Simulation summary

Compound & Space group & Theory & Result \\
\hline
TaW$_{4}$Mo$_{5}$ & P4/mmm & r2SCAN & interband ε2 (0.5 eV) 37; interband ε2 (0.75 eV) 30; interband ε2 (1 eV) 34; interband ε2 (1.25 eV) 34; interband ε2 (1.5 eV) 32; interband ε2 (2 eV) 24 \\
La3Au2O & C2/c & r2SCAN & interband ε2 (3 eV) 4.8; interband ε2 (5 eV) 6.3 \\
Sc$_{2}$Ni$_{2}$Zn$_{3}$ & C2/m & r2SCAN & interband ε2 (0.5 eV) 76; interband ε2 (0.75 eV) 54; interband ε2 (1 eV) 42; interband ε2 (1.25 eV) 28; interband ε2 (1.5 eV) 20; interband ε2 (2 eV) 16 \\
LaRuSn$_{3}$ & Pm$\bar{3}$n & r2SCAN & interband ε2 (3 eV) 16; interband ε2 (5 eV) 9.3 \\
MgAuZn11 & C2/m & r2SCAN & interband ε2 (0.5 eV) 152; interband ε2 (0.75 eV) 96; interband ε2 (1 eV) 65; interband ε2 (1.25 eV) 46; interband ε2 (1.5 eV) 40; interband ε2 (2 eV) 30 \\
Ti$_{6}$Pt$_{7}$Al$_{16}$ & Fm$\bar{3}$m & r2SCAN & interband ε2 (3 eV) 14; interband ε2 (5 eV) 9.3 \\
Ag$_{2}$ZnIn & P4/mmm & r2SCAN & interband ε2 (3 eV) 6.7; interband ε2 (5 eV) 2.1 \\
Au$_{4}$In$_{3}$ & I4/mmm & r2SCAN & interband ε2 (0.5 eV) 116; interband ε2 (0.75 eV) 112; interband ε2 (1 eV) 68; interband ε2 (1.25 eV) 36; interband ε2 (1.5 eV) 29; interband ε2 (2 eV) 21 \\
LaMg2Zn2Sn2 & R-3m & r2SCAN & interband ε2 (3 eV) 18; interband ε2 (5 eV) 4.1 \\
Cu$_{3}$V$_{4}$S$_{8}$ & Cm & r2SCAN & interband ε2 (0.5 eV) 17; interband ε2 (0.75 eV) 12; interband ε2 (1 eV) 11; interband ε2 (1.25 eV) 7.8; interband ε2 (1.5 eV) 7.5; interband ε2 (2 eV) 9.0 \\
CaLaMg$_{4}$Ir$_{2}$ & Amm2 & r2SCAN & interband ε2 (3 eV) 12; interband ε2 (5 eV) 4.1 \\
YPd4Au5 & C2/m & r2SCAN & interband ε2 (3 eV) 12; interband ε2 (5 eV) 6.3 \\
Y2RhSi & Amm2 & r2SCAN & interband ε2 (0.5 eV) 63; interband ε2 (0.75 eV) 42; interband ε2 (1 eV) 35; interband ε2 (1.25 eV) 36; interband ε2 (1.5 eV) 30; interband ε2 (2 eV) 17 \\
ZrW5Mo6 & Immm & r2SCAN & interband ε2 (3 eV) 23; interband ε2 (5 eV) 21 \\
Ni$_{6}$PtSb & Fm$\bar{3}$m & r2SCAN & interband ε2 (0.5 eV) 110; interband ε2 (0.75 eV) 63; interband ε2 (1 eV) 60; interband ε2 (1.25 eV) 56; interband ε2 (1.5 eV) 36; interband ε2 (2 eV) 18 \\
Pd3BiTe & P2/m & r2SCAN & interband ε2 (0.5 eV) 82; interband ε2 (0.75 eV) 44; interband ε2 (1 eV) 29; interband ε2 (1.25 eV) 24; interband ε2 (1.5 eV) 16; interband ε2 (2 eV) 15 \\
Y$_{2}$Ag$_{3}$SnS$_{6}$ & C2/m & r2SCAN & interband ε2 (3 eV) 4.4; interband ε2 (5 eV) 10 \\
Ag$_{6}$ZnGa$_{8}$ & R$\bar{3}$ & r2SCAN & interband ε2 (0.5 eV) 137; interband ε2 (0.75 eV) 85; interband ε2 (1 eV) 66; interband ε2 (1.25 eV) 51; interband ε2 (1.5 eV) 40; interband ε2 (2 eV) 26 \\
Mg$_{3}$RuPd$_{2}$Sn$_{3}$ & P$\bar{6}$2m & r2SCAN & interband ε2 (3 eV) 15; interband ε2 (5 eV) 7.8 \\
La$_{2}$Pt$_{3}$CuGe$_{4}$ & P$\bar{4}$m2 & r2SCAN & interband ε2 (3 eV) 9.4; interband ε2 (5 eV) 7.8 \\
Sc$_{4}$IrGe$_{8}$ & Pmm2 & r2SCAN & interband ε2 (3 eV) 17; interband ε2 (5 eV) 9.0 \\
Y$_{2}$Pd$_{9}$Sb & P4/mmm & r2SCAN & interband ε2 (0.5 eV) 51; interband ε2 (0.75 eV) 46; interband ε2 (1 eV) 40; interband ε2 (1.25 eV) 26; interband ε2 (1.5 eV) 23; interband ε2 (2 eV) 21 \\
Hf$_{2}$NiRu & P4/mmm & r2SCAN & interband ε2 (3 eV) 13; interband ε2 (5 eV) 15 \\
LaZnGa4 & Cmcm & r2SCAN & interband ε2 (3 eV) 15; interband ε2 (5 eV) 5.9 \\
La$_{2}$Ir$_{4}$CuGa$_{3}$ & P$\bar{4}$m2 & r2SCAN & interband ε2 (3 eV) 14; interband ε2 (5 eV) 6.8 \\
BiInSr$_2$As & P2$_1$/m, monoclinic & r2SCAN+rVV10 & interband ε2 (0.5 eV) 29; interband ε2 (0.75 eV) 15; interband ε2 (1 eV) 12; interband ε2 (1.25 eV) 9.4; interband ε2 (1.5 eV) 8.0; interband ε2 (2 eV) 7.4 \\
Rh$_{2}$Al$_{5}$ & P6$_{3}$/mmc & r2SCAN & interband ε2 (3 eV) 18; interband ε2 (5 eV) 10 \\
Rh$_{4}$PtIn$_{5}$ & P4/mmm & r2SCAN & interband ε2 (0.5 eV) 70; interband ε2 (0.75 eV) 31; interband ε2 (1 eV) 18; interband ε2 (1.25 eV) 15; interband ε2 (1.5 eV) 13; interband ε2 (2 eV) 12 \\
LiSr$_{2}$PtN$_{2}$ & Pmmm & r2SCAN & interband ε2 (0.5 eV) 0.01; interband ε2 (0.75 eV) 0.00; interband ε2 (1 eV) 0.10; interband ε2 (1.25 eV) 0.63; interband ε2 (1.5 eV) 1.2; interband ε2 (2 eV) 2.3 \\
Ba$_{2}$Mg$_{3}$Ga$_{2}$ & C2/m & r2SCAN & interband ε2 (3 eV) 13; interband ε2 (5 eV) 3.0 \\
Sr$_{3}$Ir$_{4}$Si$_{4}$ & I$\bar{4}$3m & r2SCAN & interband ε2 (0.5 eV) 87; interband ε2 (0.75 eV) 30; interband ε2 (1 eV) 18; interband ε2 (1.25 eV) 24; interband ε2 (1.5 eV) 17; interband ε2 (2 eV) 10 \\
Mg$_{7}$Au$_{2}$Sn & I4/mmm & r2SCAN & interband ε2 (0.5 eV) 51; interband ε2 (0.75 eV) 38; interband ε2 (1 eV) 28; interband ε2 (1.25 eV) 19; interband ε2 (1.5 eV) 21; interband ε2 (2 eV) 27 \\